Calculated properties

At the DFT-HSE06 level, brucite-type H2FeO2 shows a net magnetic moment of 0.80 μB/atom.